Calculated properties

r²SCAN run on Fr4CaMg3F12 (R-3m, #166) finished: electron effective mass in the ab plane = 0.41 mₑ, m_e*[001] = 0.37 mₑ
r²SCAN run on Ca3Pd8Ag (R3m, #160) finished: resistivity–mean free path product along the worst axis = 19.0 ×10⁻¹⁶ Ω m²
r²SCAN+U run on SrNi3Ti4O12 (Im-3) finished: Ni 3d orbital occupancy per atom = 8.2, occupied Ni 3d band center relative to the valence band maximum = -3.31 eV, Ti 3d orbital occupancy per atom = 1.9, occupied Ti 3d band center relative to the valence band maximum = -3.80 eV, O 2p orbital occupancy per atom = 5.0, occupied O 2p band center relative to the valence band maximum = -3.02 eV
r²SCAN with spin–orbit coupling run on Y3Fe2 (P4/mbm, #127) finished: magneto-crystalline anisotropy energy density K_MCA = 0.41 MJ/m³, E_MCA = 0.15 meV per magnetic atom, μ₀H_a = 3.4 T, hardness parameter κ = 2.37, theoretical maximum energy product = 18 kJ/m³, total spin magnetisation (μ₀M_spin) = 0.30 T
r²SCAN shifted to the HSE06 gap run on KBaPuO4 (I4mm, #107) finished: threshold energy for direct absorption of 1 per micrometer = 3.18 eV, calculated energy difference ΔE (absorption onset minus band gap) = 0.45 eV, threshold energy for direct absorption of 10 per micrometer = 3.64 eV, 589 nm absorption coefficient due to k-conserving transitions = 0.00 per μm, ideal solar conversion efficiency of a 0.5 micron thick PV cell without phonon-assisted absorption = 1.9 %
r²SCAN run on LaPtAuIn (F-43m) finished: electronic DOS at the Fermi energy = 0.60 per eV per atom
r²SCAN run on Y2Ag2Sn (P4/mbm, #127) finished: resistivity–mean free path product along the worst axis = 38.0 ×10⁻¹⁶ Ω m²
r²SCAN run on LaMg9Zn3 (C2/m, #12) finished: resistivity–mean free path product along the worst axis = 26.9 ×10⁻¹⁶ Ω m²
r²SCAN run on Br2F5 (P-1, #2) finished: E_g (r2SCAN, no SOC) = 1.52 eV
r²SCAN+rVV10 run on CeYbSe3 (Cmcm) finished: Im ε_inter at ħω = 0.5 eV = 8.5, Im ε_inter at ħω = 0.75 eV = 3.7, Im ε_inter at ħω = 1 eV = 2.8, Im ε_inter at ħω = 1.25 eV = 3.2, Im ε_inter at ħω = 1.5 eV = 2.8, Im ε_inter at ħω = 2 eV = 4.9
r²SCAN run on MgTi2O5 (Cmcm, #63) finished: ΔE_hull = 105 meV/atom, cohesive energy (E_coh) = 6.33 eV/atom, mass density = 3.17 g cm⁻³; vs measured: density = 3.58 g/cm³
r²SCAN run on Sc2ZrZn2 (Cmcm, #63) finished: d ln μ/d ln V of the magnetic moment μ = 2.05, inverse volume compressibility = 84.6 GPa
r²SCAN+rVV10 run on SrZn2Bi2 (Fmmm, #69) finished: average volume per atom = 26.8 A^3/atom
r²SCAN with spin–orbit coupling run on ZnGaAlTe4 (I-4, #82) finished: spin-orbit split-off energy = 0.83 eV, hole-band spin splitting = 0.00 meV, linear-in-k valence-band spin-splitting parameter = 0.05 eV Å, conduction-band spin splitting = 0.00 meV, conduction band spin splitting parameter α_c = 0.12 eV Å
r²SCAN run on Hf4GaC2Sb (P-6m2, #187) finished: average volume per atom = 16.7 A^3/atom
r²SCAN+rVV10 run on La2Pa2Te7 (Imm2, #44) finished: Fermi-level DOS including spin-orbit effects = 0.24 per eV per atom
r²SCAN run on YbAgS2 (I41/amd) finished: normalized first moment of the occupied S 3p projected density of states about E_F = -2.83 eV
r²SCAN+rVV10 run on Rb3ScSb2Te6 (C2/m) finished: Sb 5p orbital occupancy per atom = 2.6, Te 5s orbital occupancy per atom = 1.8, occupied Te 5s band center relative to the valence band maximum = -10.48 eV, Te 5p orbital occupancy per atom = 4.7, occupied Te 5p band center relative to the valence band maximum = -1.87 eV
r²SCAN run on V3Sb2 (C2/m, #12) finished: resistivity–mean free path product along the worst axis = 38.6 ×10⁻¹⁶ Ω m², spin polarisation of the current = -32 %
r²SCAN run on CaNiRuGa2 (I-4m2, #119) finished: ΔH_f = -0.43 eV/atom
r²SCAN+U run on orthorhombic NH4MnF3 finished: magnetization M = 0.00 μ_B/atom
r²SCAN+U run on Rb2KCrOF5 (Fmm2, #42) finished: magnetization M = 0.20 μ_B/atom
r²SCAN+rVV10 run on LiIn5I6 (C2/m, #12) finished: ΔE_hull = 56 meV/atom, cohesive energy (E_coh) = 2.57 eV/atom, mass density = 5.13 g cm⁻³, formation energy with SOC = -0.591 eV/atom
r²SCAN run on Zr2CoAg (P4/mmm, #123) finished: V_zz at the Zr nucleus = 1.49 ×10²¹ V/m², zirconium electric field gradient (EFG) asymmetry parameter = 0.02, magnitude of e²qQ/h at the Zr site = 6.34 MHz, highest zero-field quadrupole resonance frequency of the Zr nuclei = 1.90 MHz, V_zz at the Co nucleus = 0.41 ×10²¹ V/m², cobalt electric field gradient (EFG) asymmetry parameter = 0.06